orthorhombic CuTa2O6 (space group Pmmm), temperature: 300
functional: r2SCAN+U
share of the heat-carrying phonons' scattering that is by four-phonon collisions at 300 K by the Boltzmann equation in r2SCAN+U: 8.0 %
free path beyond which half of the heat is carried at 300 K by the Boltzmann equation in r2SCAN+U: 26.5 nm

PtVO4 (space group C2/m)
functional: r2SCAN+U
share of the heat-carrying phonons' scattering that is by four-phonon collisions at 300 K by the Boltzmann equation in r2SCAN+U: 7.9 %

NiHfO3 (space group R3c), temperature: 300
functional: r2SCAN+U
share of the heat-carrying phonons' scattering that is by four-phonon collisions at 300 K by the Boltzmann equation in r2SCAN+U: 4.0 %
free path beyond which half of the heat is carried at 300 K by the Boltzmann equation in r2SCAN+U: 124.2 nm

monoclinic Ca2CuNi2V3O12 (space group P2_1/c, no. 14), temperature: 300
functional: r2SCAN+U
share of the heat-carrying phonons' scattering that is by four-phonon collisions at 300 K by the Boltzmann equation in r2SCAN+U: 17.0 %
free path beyond which half of the heat is carried at 300 K by the Boltzmann equation in r2SCAN+U: 11.9 nm

Na2NiHfO4 (space group P2/c), temperature: 300
functional: r2SCAN+U
share of the heat-carrying phonons' scattering that is by four-phonon collisions at 300 K by the Boltzmann equation in r2SCAN+U: 5.0 %
free path beyond which half of the heat is carried at 300 K by the Boltzmann equation in r2SCAN+U: 39.0 nm

trigonal CrThAsO6 (space group P-31c, no. 163), temperature: 300
functional: r2SCAN+U
share of the heat-carrying phonons' scattering that is by four-phonon collisions at 300 K by the Boltzmann equation in r2SCAN+U: 3.1 %
free path beyond which half of the heat is carried at 300 K by the Boltzmann equation in r2SCAN+U: 37.8 nm

orthorhombic CuPtO2 (copper platinum oxide) (space group Pmna, no. 53), temperature: 300
functional: r2SCAN+U
share of the heat-carrying phonons' scattering that is by four-phonon collisions at 300 K by the Boltzmann equation in r2SCAN+U: 13.9 %
free path beyond which half of the heat is carried at 300 K by the Boltzmann equation in r2SCAN+U: 194.7 nm
rise in the lattice thermal conductivity in r2SCAN+U at 300 K with one isotope of each element: 2.3 %

monoclinic Cd2NiMnO4 (cadmium nickel manganese oxide) (space group P2/c, no. 13), temperature: 300
functional: r2SCAN+U
share of the heat-carrying phonons' scattering that is by four-phonon collisions at 300 K by the Boltzmann equation in r2SCAN+U: 7.9 %
free path beyond which half of the heat is carried at 300 K by the Boltzmann equation in r2SCAN+U: 42.3 nm

tetragonal Cu4O3 (copper oxide) (space group I4_1/amd, no. 141), temperature: 300
functional: r2SCAN+U
share of the heat-carrying phonons' scattering that is by four-phonon collisions at 300 K by the Boltzmann equation in r2SCAN+U: 17.2 %
free path beyond which half of the heat is carried at 300 K by the Boltzmann equation in r2SCAN+U: 42.0 nm
rise in the lattice thermal conductivity in r2SCAN+U at 300 K with one isotope of each element: 3.1 %

orthorhombic Ba4Mn3O10 (barium manganese oxide) (space group Cmce, no. 64), temperature: 300
functional: r2SCAN+U
share of the heat-carrying phonons' scattering that is by four-phonon collisions at 300 K by the Boltzmann equation in r2SCAN+U: 8.0 %
free path beyond which half of the heat is carried at 300 K by the Boltzmann equation in r2SCAN+U: 29.2 nm

monoclinic Mg2Ni3O5 (magnesium nickel oxide) (space group P2_1/m, no. 11), temperature: 300
functional: r2SCAN+U
share of the heat-carrying phonons' scattering that is by four-phonon collisions at 300 K by the Boltzmann equation in r2SCAN+U: 4.1 %
free path beyond which half of the heat is carried at 300 K by the Boltzmann equation in r2SCAN+U: 55.3 nm

Cu3WO6 (space group Pa-3), temperature: 300
functional: r2SCAN+U
share of the heat-carrying phonons' scattering that is by four-phonon collisions at 300 K by the Boltzmann equation in r2SCAN+U: 14.0 %
free path beyond which half of the heat is carried at 300 K by the Boltzmann equation in r2SCAN+U: 42.1 nm

trigonal Mg4VO5 (magnesium vanadium oxide) (space group P-3m1, no. 164), temperature: 300
functional: r2SCAN+U
share of the heat-carrying phonons' scattering that is by four-phonon collisions at 300 K by the Boltzmann equation in r2SCAN+U: 11.5 %
free path beyond which half of the heat is carried at 300 K by the Boltzmann equation in r2SCAN+U: 25.7 nm
rise in the lattice thermal conductivity in r2SCAN+U at 300 K with one isotope of each element: 9.6 %

trigonal MnInAsO6 (space group P312, no. 149), temperature: 300
functional: r2SCAN+U
share of the heat-carrying phonons' scattering that is by four-phonon collisions at 300 K by the Boltzmann equation in r2SCAN+U: 3.5 %
free path beyond which half of the heat is carried at 300 K by the Boltzmann equation in r2SCAN+U: 75.9 nm

orthorhombic CuCdPt2O6 (copper cadmium platinum oxide) (space group Cmmm, no. 65), temperature: 300
functional: r2SCAN+U
share of the heat-carrying phonons' scattering that is by four-phonon collisions at 300 K by the Boltzmann equation in r2SCAN+U: 6.2 %
free path beyond which half of the heat is carried at 300 K by the Boltzmann equation in r2SCAN+U: 130.6 nm

monoclinic Co3Mn7O11 (cobalt manganese oxide) (space group P2_1, no. 4), temperature: 300
functional: r2SCAN+U
share of the heat-carrying phonons' scattering that is by four-phonon collisions at 300 K by the Boltzmann equation in r2SCAN+U: 6.9 %
free path beyond which half of the heat is carried at 300 K by the Boltzmann equation in r2SCAN+U: 25.3 nm